Computed values

Crystal, Symmetry, System, Method, Remark, Result
intermetallic Au2Ag2GaSn7, P1, distant dopant pair, DFT (PBEsol), -, lattice parameter a 9.201 Å; lattice constant b 9.287 Å; c lattice constant 9.312 Å; minimum distance between the two gallium atoms 5.584 Å
BaPdAsO5, C2/c, "Sb substitutional on As (Sb(As)), 1 of 4 replaced", r2SCAN meta-GGA, -, lattice parameter a 7.590 Å; lattice constant b 9.716 Å; c lattice constant 7.008 Å; average nearest-neighbor distance at the 4-coordinate dopant site 1.885 Å; relative variation of the volume per atom 1.286 %
PtAu2Zn, P4mm, "Ni substituting for Zn, 1 in 8", r2SCAN meta-GGA, -, lattice parameter a 2.890 Å; c lattice constant 7.567 Å; average nearest-neighbor distance at the 12-coordinate dopant site 2.715 Å; relative variation of the volume per atom -0.600 %
ScZr5N6, C2/m, -, r2SCAN meta-GGA, -, lattice parameter a 5.596 Å; lattice constant b 9.695 Å; c lattice constant 5.600 Å; mass density 6.786 g cm⁻³; mean NN distance 2.270 Å; interaxial angle β in the conventional cell 109.5 °
cobalt silicide (Co8Si), I4/mmm, -, r2SCAN meta-GGA, -, lattice parameter a 7.461 Å; c lattice constant 3.514 Å
pyrite-type MgO2, -, "Ca substitutional on Mg (Ca(Mg)), 1 of 16 replaced", r2SCAN meta-GGA, -, lattice parameter a 4.870 Å; average nearest-neighbor distance at the 6-coordinate dopant site 2.279 Å; relative variation of the volume per atom 2.262 %
NbW4Si10, I4/mmm, "As substituting for Si (site 3 of 5), 10% As", r2SCAN meta-GGA, -, lattice parameter a 3.236 Å; c lattice constant 39.75 Å; average nearest-neighbor distance at the 10-coordinate dopant site 2.693 Å; relative variation of the volume per atom 1.730 %
intermetallic Ba3In2Sn3, P21/m, -, r2SCAN meta-GGA, -, lattice parameter a 5.024 Å; lattice constant b 16.90 Å; c lattice constant 7.071 Å
SnSbAs2, R3m, -, r2SCAN+rVV10, -, lattice parameter a 3.952 Å; c lattice constant 22.62 Å
TiV2Mo, -, "(110) film, about 9 Å thick", DFT (PBEsol), -, lattice parameter a 4.317 Å; lattice constant b 6.106 Å; mean NN distance 2.524 Å; height difference Δz between the highest and lowest atoms 6.606 Å
YTi2S4I, P4/mmm, -, r2SCAN meta-GGA, -, lattice parameter a 4.691 Å; c lattice constant 9.372 Å; mass density 3.541 g cm⁻³; mean NN distance 2.474 Å; shortest interatomic distance d_min 2.361 Å
FeAsO4, Pmn21, "Pb substituting for Fe, 1 in 4", DFT (PBEsol), not the ground state, lattice parameter a 6.080 Å; lattice constant b 5.050 Å; c lattice constant 4.972 Å; average nearest-neighbor distance at the 6-coordinate dopant site 2.438 Å; relative variation of the volume per atom 12.96 %
silver tin selenide (Ag4Sn2Se5), C2/m, -, r2SCAN meta-GGA, -, lattice parameter a 7.260 Å; lattice constant b 4.192 Å; c lattice constant 18.43 Å
ordered Cd0.5Zn0.5S0.75Te0.25, Pm, "Al substitutional on Zn (Al(Zn)) (next to 3 S and 1 Te), 1 of 8 replaced", r2SCAN meta-GGA, -, lattice parameter a 6.738 Å; lattice constant b 4.136 Å; c lattice constant 7.135 Å; average nearest-neighbor distance at the 4-coordinate dopant site 2.405 Å; relative variation of the volume per atom 1.238 %
iridium palladium germanide (IrPdGe), P4/nmm, "Ru substitutional on Ir (Ru(Ir)), 1 of 8 replaced", DFT (PBEsol), -, lattice parameter a 3.852 Å; c lattice constant 6.230 Å; average nearest-neighbor distance at the 12-coordinate dopant site 2.673 Å; relative variation of the volume per atom 0.040 %
intermetallic Fe4PdNi5, Pmmm, -, DFT (PBEsol), -, lattice parameter a 2.525 Å; lattice constant b 3.493 Å; c lattice constant 12.71 Å; mass density 9.228 g cm⁻³; mean NN distance 2.466 Å; shortest interatomic distance d_min 2.446 Å